Computed values

fluorine-passivated Si(100)-2×1 surface with one fluorine atom on each dimer atom, etch step (*Si)2(*SiF)CF + F2(g) → (*Si)(*SiF)CF2 + *SiF (F2 breaking the C-Si back bond; C in place of the reacting Si atom), simulation box with 1.18 nm² in-plane area | HSE06-D3(BJ)//r²SCAN+rVV10 (remark: its k-points omit Γ, so the gap may be too wide) | calculated gap of the thin slab with its surface states (before the step) 1.84 eV | highest occupied level of the slab (before the step, relative to vacuum) -7.12 eV | lowest unoccupied level of the slab (before the step, relative to vacuum) -5.28 eV | calculated gap of the thin slab with its surface states (after the step, with any gaseous product gone) 2.04 eV | highest occupied level of the slab (after the step, with any gaseous product gone, relative to vacuum) -7.25 eV | lowest unoccupied level of the slab (after the step, with any gaseous product gone, relative to vacuum) -5.21 eV
Si0.5Ge0.5(100)-(2×1), with one H on each dimer atom, etch step H2O2(g) → H2O (near the surface, with no covalent bond to it) + O (on the site's neighbour Si and a further Ge), with the surface's Si-Ge parted (the first reaction of H2O2 near the Si-Si back bond of (*Ge)(*GeH)(*Si)SiH), at a site with one Si that starts bonded to Si at 2.36, Si at 2.36, Si at 2.39 and Ge at 2.41 Å, 1.22 nm² cell | HSE06-D3(BJ)//r²SCAN+rVV10 (remark: its k-points omit Γ, so the gap may be too wide; one random arrangement of the alloy) | calculated gap of the thin slab with its surface states (before the step) 2.07 eV | highest occupied level of the slab (before the step, relative to vacuum) -5.26 eV | lowest unoccupied level of the slab (before the step, relative to vacuum) -3.19 eV | calculated gap of the thin slab with its surface states (at the transition state) 1.48 eV | calculated gap of the thin slab with its surface states (with the products adsorbed) 2.13 eV